Within r²SCAN+U+rVV10, Fe(OH)Br (C2/m) is found to have a spin-spiral energy gain over the lowest collinear state of 0.4 meV per magnetic atom, a spin-spiral wavelength λ of 9 Å, a deviation from collinearity of the nearest mutually rotated spins in the spin spiral of 70 ° and a spin-spiral rotation angle per unit length of 396 ° per nm.
Within r²SCAN+U, NiAlF5 (Immm) is found to have a spin-spiral energy gain over the lowest collinear state of 0.0 meV per magnetic atom, a fraction of the spin-twist energy cost canceled by competing exchange interactions of 100 %, a deviation from collinearity of the nearest mutually rotated spins in the spin spiral of 0.00 ° and a spin-spiral rotation angle per unit length of 0 ° per nm.
Y2Mn2O5 (C2/m) was studied in r²SCAN+U, where its spin-spiral energy gain over the lowest collinear state equals 0.0 meV per magnetic atom, its spin-spiral rotation angle per unit length equals 0 ° per nm, its deviation from collinearity of the nearest mutually rotated spins in the spin spiral equals 0.00 ° and its fraction of the spin-twist energy cost canceled by competing exchange interactions equals 10 %.
CuCl2 (cupric chloride) (P42/mnm) was studied in r²SCAN+rVV10, where its spin-spiral energy gain over the lowest collinear state equals 3.3 meV per magnetic atom, its spin-spiral rotation angle per unit length equals 197 ° per nm, its spin-spiral wavelength λ equals 18 Å and its deviation from collinearity of the nearest mutually rotated spins in the spin spiral equals 65 °.